PBEsol+DMFT run on Mo₃Se₄Te₄V [P3m1, No. 156], neutral vacant Mo site (Va_Mo) (site 1 of 3), 36-atom supercell finished: largest lasting moment of a d shell in the paramagnet = 0.679 μB, largest instantaneous moment of a d shell = 1.945 μB
AM05 run on TaNb14Sb [P4/mmm], neutral Nb vacancy (site 5 of 5), 32-atom cell finished: density of states within about 0.4 eV of the Fermi level = 1.158 states/eV per atom